Compound & Case & Functional & Remark & Log10 of the desorption rate constant in s⁻¹ (200 °C) & Log10 of the desorption rate constant in s⁻¹ (300 °C) & Log10 of the desorption rate constant in s⁻¹ (400 °C) \\
\hline
SiI₂(CH₃)₂ adsorbed on the Mo (110) facet & - & detailed balance with unit sticking on optB88-vdW//rev-vdW-DF2 & the same calculation in rev-vdW-DF2 missed its lab check on binding energies; some starts fell apart, so it may be short-lived & 1.1 & 3.7 & 5.5 \\
Rh(CH₂CHCH₂)(CO)₂ adsorbed on the Al/Rh-terminated RhAl(110) surface & - & detailed balance with unit sticking on RPBE//rev-vdW-DF2 & the same calculation in rev-vdW-DF2 missed its lab check on binding energies & 3.7 & 6.3 & 8.1 \\
Si₃H₈/C54-TiSi₂(131) (Si/Ti-terminated, axis convention a < b < c) & - & detailed balance with unit sticking on r2SCAN+rVV10//rev-vdW-DF2 & the same calculation in rev-vdW-DF2 missed its lab check on binding energies & -6.4 & -1.8 & 1.4 \\
SiF3I adsorbed on Mo/Si-terminated tetragonal MoSi2(110) & - & detailed balance with unit sticking on rev-vdW-DF2 & this method missed its lab check on binding energies & 8.3 & 9.6 & 10.5 \\
SiO adsorbed on the Ru (101̄5) facet & - & detailed balance with unit sticking on optB88-vdW//rev-vdW-DF2 & the same calculation in rev-vdW-DF2 missed its lab check on binding energies & -25.3 & -18.0 & -12.9 \\
BF₃ adsorbed on the Rh (111) facet & - & detailed balance with unit sticking on rev-vdW-DF2 & this method missed its lab check on binding energies & 12.8 & 13.0 & 13.1 \\
SiCl2 adsorbed on Si-terminated TiSi(210) (axes b < c < a) & - & detailed balance with unit sticking on rev-vdW-DF2 & this method missed its lab check on binding energies & -8.4 & -4.0 & -1.0 \\
CF₃CHCHC(CF₃)O adsorbed on Al-terminated theta-CuAl₂(001) & - & detailed balance with unit sticking on rev-vdW-DF2 & this method missed its lab check on binding energies & -14.9 & -8.8 & -4.6 \\
RuH₂(PF₃)₄ adsorbate on RuAl(100), Al-terminated & - & detailed balance with unit sticking on optB88-vdW//rev-vdW-DF2 & the same calculation in rev-vdW-DF2 missed its lab check on binding energies; some starts fell apart, so it may be short-lived & 9.5 & 10.9 & 11.9 \\
SiF₄ adsorbed on the Ir (111) facet & - & detailed balance with unit sticking on rev-vdW-DF2 & this method missed its lab check on binding energies & 13.0 & 13.2 & 13.3 \\
SiH3N(C(CH3)(NCH3))(CH3) adsorbed on Ni/Si-terminated NiSi(111) & - & detailed balance with unit sticking on rev-vdW-DF2 & this method missed its lab check on binding energies; some starts fell apart, so it may be short-lived & -3.3 & 1.0 & 4.0 \\
atomic F adsorbed on Si-terminated ZrSi2(021) (axes c < a < b) & - & detailed balance with unit sticking on r2SCAN+rVV10//rev-vdW-DF2 & the same calculation in rev-vdW-DF2 missed its lab check on binding energies & -41.1 & -31.4 & -24.6 \\
Si2H6 adsorbed on Si-terminated CoSi2(111) & - & detailed balance with unit sticking on optB88-vdW//rev-vdW-DF2 & the same calculation in rev-vdW-DF2 missed its lab check on binding energies; an adsorbed state has a lower form, perhaps behind a barrier & 11.0 & 11.6 & 12.0 \\
Al(N(CH3)2)Cl2 adsorbed on Al-terminated γ-TiAl(110) & - & detailed balance with unit sticking on rev-vdW-DF2 & this method missed its lab check on binding energies & -7.0 & -2.7 & 0.4 \\
AlF(N(CH₃)₂)2 adsorbed on the mixed Al–Ir termination of IrAl(110) & - & detailed balance with unit sticking on RPBE//rev-vdW-DF2 & the same calculation in rev-vdW-DF2 missed its lab check on binding energies & 5.6 & 8.1 & 9.7 \\
Al(Me-amd)(C2H5)2 adsorbed on Al/Co-terminated CoAl(110) & Me-amd: N,N'-dimethylacetamidinate & detailed balance with unit sticking on optB88-vdW//rev-vdW-DF2 & the same calculation in rev-vdW-DF2 missed its lab check on binding energies & 1.1 & 4.6 & 7.1 \\
SiCl₃OCH₃ adsorbate on TaSi₂(101̄2), Si-terminated & - & detailed balance with unit sticking on r2SCAN+rVV10//rev-vdW-DF2 & the same calculation in rev-vdW-DF2 missed its lab check on binding energies & 12.0 & 12.8 & 13.3 \\
SiH₃Br adsorbate on Mo₅Si₃(110), Si-terminated & - & detailed balance with unit sticking on r2SCAN+rVV10//rev-vdW-DF2 & the same calculation in rev-vdW-DF2 missed its lab check on binding energies & 1.2 & 3.8 & 5.7 \\
SiHF₃ adsorbed on the W (110) facet & - & detailed balance with unit sticking on r2SCAN+rVV10//rev-vdW-DF2 & the same calculation in rev-vdW-DF2 missed its lab check on binding energies; some starts fell apart, so it may be short-lived & 12.2 & 12.6 & 12.8 \\
CH₃NH₂ adsorbate on NbSi₂(101̄2), Si-terminated & - & detailed balance with unit sticking on optB88-vdW//rev-vdW-DF2 & the same calculation in rev-vdW-DF2 missed its lab check on binding energies; the surface itself rearranges & 6.5 & 8.3 & 9.5 \\
(CH₃)₃CNH₂ adsorbed on the Co (0001) facet & - & detailed balance with unit sticking on rev-vdW-DF2 & this method missed its lab check on binding energies & 5.8 & 7.7 & 9.1 \\